Computed values

L12 TiCo3 (Pm-3m), +1.5% biaxial strain in the (001) plane / DFT (r2SCAN) (remark: doubtful; without LO-TO splitting) / top optical phonon: 302 cm-1
Na3In2GaO6 (C2/m, No. 12), in the Ag3In2GaO6 lattice / SevenNet-l3i5 (machine-learned potential) (remark: without LO-TO splitting) / top optical phonon: 574 cm-1
Sr5SSe4 (I4/mmm, No. 139), pressure: 3 GPa / DFT (PBEsol) (remark: without LO-TO splitting) / top optical phonon: 245 cm-1
SrCdIn2Sn (I4mm) / SevenNet-0 (machine-learned potential) (remark: without LO-TO splitting) / top optical phonon: 146 cm-1